First-principles data

Task: estimate the rev-vdW-DF2 result for H2O adsorbed on Rh(211) precovered with 7.5 O per nm² (1.07 nm² cell).
Answer: minimum adsorbate–surface O–Rh distance 2.25 Å and d(O–H) in the adsorbate 0.98 Å

Q: What does transition-state theory with Eckart tunneling on PBE0-D3(BJ)//ωB97X-D3(BJ) give for the gas-phase ligand exchange TiH(N(CH3)2)2Cl + SiH4 → TiH2(N(CH3)2)2 + SiH3Cl (remark: not checked against measurements; a lower saddle may exist; one step's saddle wasn't found in DFT)?
A: The log₁₀ of the rate coefficient in cm³ molecule⁻¹ s⁻¹ at 100 °C in the high-pressure limit is -29.5, the log₁₀ of the rate coefficient in cm³ molecule⁻¹ s⁻¹ at 200 °C in the high-pressure limit is -26.2, the log₁₀ of the rate coefficient in cm³ molecule⁻¹ s⁻¹ at 300 °C in the high-pressure limit is -24.1 and the log₁₀ of the rate coefficient in cm³ molecule⁻¹ s⁻¹ at 400 °C in the high-pressure limit is -22.6.

Q: What does r2SCAN molecular dynamics give for the recoil ejection of ZrBr3 from the surface of monoclinic-phase ZrO2 (-111), bare prior to replacing O with 2 Br (6.8 per square nanometre) (ZrBr3 launched outward along the surface normal with 2.348 eV, all its atoms at one velocity, 3 Zr-Br surface bonds, Zr 2.12 Å below the highest atom, 1.33 nm² cell at 0 K, single run, the outgoing fragment being the kicked atoms with any ligands still hanging on, minus any that broke away) (remark: may be off, as the trajectory didn't conserve energy well)?
A: The kinetic energy of the leaving fragment in the normal direction, t = 545.03 fs is 0.26 eV and the kinetic energy of the leaving fragment in the normal direction, t = 701.02 fs is 0.15 eV.

Task: estimate the RPBE on r2SCAN+rVV10 geometries result for one Sr atom on free-standing monolayer 1H-MoS2 with two neighbouring empty S columns (remark: not checked against measurements; assumes that the spin changes freely).
Answer: barrier to cross the sheet from its landing position 5.10 eV

Task: estimate the r2SCAN meta-GGA result for an In atom (neighbours O at 2.07, 2.08, 2.13, 2.14 and 2.25 Å; nearest metal Ga at 3.16 Å) in amorphous 4:1:1 indium-gallium-zinc oxide (defect-free quenched configuration #6) (remark: not checked against measurements; a learned potential made the glass).
Answer: In 1s binding energy shift in the initial-state approximation, relative to the In mean in the pristine film 0.06 eV

Q: What does PW6B95-D3(BJ)//ωB97X-D3(BJ) give for the gas-phase protolysis Nb((CH3)3CN)(N(CH3)2)3 + CH3CH(CH3)OH → Nb(CH3CH(CH3)O)((CH3)3CN)(N(CH3)2)2 + HN(CH3)2 (remark: the same calculation in ωB97M-V missed its lab check on transition metals' reaction enthalpies)?
A: The 298 K reaction enthalpy is -64.0 kJ mol⁻¹.

Task: estimate the harmonic transition-state theory on rev-vdW-DF2 result for the elementary step CF2C(O)CHC(CF)O* → CC(O)CHC(CF2)O* + F* on the Al/Cu-terminated θ-CuAl2(101) surface (remark: this method missed its lab check on barriers).
Answer: log10(k_1/s⁻¹), forward step, T = 200 °C 11.1, log10(k_1/s⁻¹), forward step, T = 300 °C 11.3, log10(k_1/s⁻¹), forward step, T = 400 °C 11.5 and log10 of the site-normalized backward rate constant in s⁻¹ at unit coverages, 300 °C -9.0

Task: estimate the optB88-vdW on rev-vdW-DF2 geometries result for an ordered monolayer of the alcohol C8H18O (R-OH → RO* + H*, R = octyl, H* on a surface anion) on bare hexagonal La2O3(0001) (4.99 molecules per nm², 2 per cell) (remark: this kind of calculation missed its lab check; such changes were mostly too negative; includes a rearrangement of the surface).
Answer: ΔWF upon coating (vacuum-level offset, band bending not included) -0.96 eV

Task: estimate the G0W0@ωB97X-D3(BJ)//ωB97X-D3(BJ) result for gaseous IrCp(CO)(CNMe) (name: carbonyl(cyclopentadienyl)(methyl isocyanide)iridium) (remark: not checked against measurements).
Answer: ionization energy of occupied level 7, counted from the highest, degenerate levels grouped 12.6 eV, ionization energy of occupied level 8, counted from the highest, degenerate levels grouped 13.2 eV, ionization energy of occupied level 9, counted from the highest, degenerate levels grouped 13.6 eV, ionization energy of occupied level 10, counted from the highest, degenerate levels grouped 14.1 eV, ionization energy of occupied level 11, counted from the highest, degenerate levels grouped 14.4 eV and ionization energy of occupied level 12, counted from the highest, degenerate levels grouped 15.2 eV

Task: estimate the optB88-vdW//rev-vdW-DF2 result for Al(N(CH3)2) adsorbed on Al-terminated NiAl(100) (remark: the same calculation in rev-vdW-DF2 missed its lab check).
Answer: energy of formation from Al(s), CH4(g), NH3(g) and H2(g) 0.13 eV

Q: What does BEEF-vdW on rescaled rev-vdW-DF2 geometries give for I in place of one Ta atom 3.3 Å below the N-terminated ε-TaN(10-11) surface (remark: the same calculation in rev-vdW-DF2 missed its lab check on pure metals)?
A: The substitution energy of I for Ta (I referenced to gas-phase HI minus ½ H2, Ta to solid Ta) is 7.57 eV.

Task: estimate the r2SCAN meta-GGA result for hydrogen interstitial (H_i) in a-In-Al-Zn-O with In:Al:Zn = 3:1:2 (Fermi energy at E_C, chemical potential set by ½H2) (remark: a learned potential made the glass; the activation energy is too high, to judge by measurements on In-Ga-Zn oxides).
Answer: σ over samples of min E_f + E_m (long-range), charge +1 0.03 eV

Task: estimate the BEEF-vdW on rev-vdW-DF2 geometries result for an ordered monolayer of the thiol C11H24S (R-SH → RS* + ½ H2, R = undecyl) on bare Al(111) (3.63 molecules per nm², 1 per cell) (remark: not checked against measurements; a thicker slab binds a little more weakly).
Answer: average reaction energy per adsorbate (uncoated surface and gas as reference, negative = favourable) -1.82 eV

Q: What does HISS give for N_O-F complex near the a-SiO2/a-InGaZnO4 interface (within non-crystalline InGaZnO4, 6.5 Å from interface no. 1) (remark: one site in one model; a metastable level in HSE06; includes a wider rearrangement of the stack; an unsure charge correction; the same calculation in HSE06 missed its lab check)?
A: The thermodynamic charge-state transition energy (+6/+5) measured from the valence band top of amorphous InGaZnO4 is 2.08 eV.

Q: What does GGA-PBEsol give for a 3-atom Pt cluster on Si(111), with one H on each top Si atom (lowest form found, including any reaction with the surface) (remark: the same calculation in r2SCAN+rVV10 missed its lab check; it reacts with the surface, and a lower structure may well be missing)?
A: The island binding energy per atom with respect to well-separated adatoms (> 0 if bound) is 0.41 eV and the E_f/atom, referenced to the bulk metal is 0.49 eV.

Task: estimate the RPBE//rev-vdW-DF2 result for scission of surface-bound Mo(PF3)6 into surface-bound Mo(PF3)5 and PF3 on Mo(110) predosed with O to 6.8 atoms/nm² (lateral cell area: 1.75 nm²) (remark: the clean surface's cell may differ in width; the clean surface's value is doubtful).
Answer: transition-state energy relative to that on the clean surface, both referenced to the gas phase -0.63 eV

Task: estimate the PBEsol at r2SCAN's lattice result for Mg on Si's site next to Ti on Si's site in 4H-SiC [P63mc] (4H polytype, charge 0, C1 symmetry, local vibrational mode: the 3rd highest of 4, mostly of atoms other than the defect's Mg, in a phonon gap) (remark: its lab check passed, but had no case like this; the ground state's spin is unsure).
Answer: harmonic frequency ω 645 cm-1

Q: What does LAK ΔSCF on r2SCAN geometries give for a Zn atom (with a share of the trapped electrons; neighbours O at 1.92 and 2.05 Å; nearest metal Zn at 2.41 Å; 1.84 Å from the defect) at an O vacancy holding one H (charge -1; as H on metal; the missing O was bonded to 4 Zn; nearest metals Zn at 1.6 Å, Zn at 1.8 Å, Zn at 1.8 Å, Zn at 2.5 Å and Zn at 3.4 Å) in amorphous Ga-Zn-O with Ga:Zn = 1:5 (remark: not checked against measurements; a learned potential made the glass; metals trap two of the electrons, and in HSE06 such forms are almost never as stable as charge +1; without the cell's charged background, about 0.2 eV higher per unit of positive charge)?
A: The Zn 2p XPS binding energy shift vs. the mean over Zn atoms in the defect-free film is 0.16 eV.

Q: What does rev-vdW-DF2 give for the transition state for diffusion of B into the Si-terminated C49-TiSi2(021) surface (axes a < c < b, 1.2 B atoms/nm², between its most stable site up to 2.37 Å deep and that 2.37 to 4.73 Å deep) (remark: the real surface would probably be partly covered by its own adatoms; the saddle leads to a state with a displaced host atom)?
A: The vibrational wavenumber of B in the frozen host (lower of two modes normal to the path) is 436 cm-1 and the B local vibrational mode (LVM) frequency, higher of two normal to the migration path, host frozen is 824 cm-1.

Task: estimate the GGA-PBEsol result for platinum dialuminide [Fm-3m] (fluorite structure, hydrostatically stretched to 2 GPa tension then sheared on (001) along [110], all other stresses relaxed, zero strain and stress at the stretched state) (remark: past the first instability in r2SCAN).
Answer: true shear stress at a shear strain of 14% 5.95 GPa, true shear stress at a shear strain of 17.5% 6.90 GPa, true shear stress at a shear strain of 21% 7.48 GPa, true shear stress at a shear strain of 24.5% 8.14 GPa, true shear stress at a shear strain of 28% 8.85 GPa and true shear stress at a shear strain of 31.5% 9.55 GPa

Task: estimate the r2SCAN+rVV10 result for the etch step (*O)3SiF + Cl2(g) → (*O)2SiClF + *OCl (Cl2 breaking the Si-O back bond) on OH-terminated SiO2(101) (α-cristobalite, single silanols, 4.9 OH nm⁻²) (1.63 nm² slab model) (remark: this method missed its lab check on barriers; a lower path may exist).
Answer: activation energy from the adsorbed state 3.36 eV, saddle-point energy relative to the separated-reactant asymptote 2.97 eV, backward barrier 1.14 eV and overall activation energy (maximum energy increase from any state to any subsequent state) 3.36 eV

Q: What does HSE06 hybrid DFT give for an O vacancy with added H and F near the interface of GeO2 on Ge(001) (within non-crystalline GeO2, 0.4 Å from interface no. 1) (remark: one site in one model)?
A: The total spin magnetisation in charge state +1 is 1 μ_B and the max. Hirshfeld spin per atom (Ge, q = +1) is 0.46 μ_B.

Q: What does rev-vdW-DF2 give for a 3-layer stack of α-In2Se3 (fourfold side down) in AbBcA CaAbC BcCaB stacking (registry given bottom first, anions in caps) (remark: not checked against measurements; rough, as the gap is nearly or fully closed; sensitive to the choice of valence shells)?
A: The van der Waals gap between the facing atomic planes of layers 1 and 2 from the bottom is 3.037 Å and the van der Waals gap between the facing atomic planes of layers 2 and 3 from the bottom is 3.036 Å.

Q: What does r2SCAN meta-GGA give for barium incorporated on the indium sublattice in w-indium(III) nitride?
A: The QTAIM charge of the Ba atom with the defect in the 0 charge state is 1.38 e.